Simulation summary

Within HSE, the (110) surface of Sr2PtH6 (Cmce) (7.7 Å film) is found to have an E_vac − E_CBM of 1.55 eV.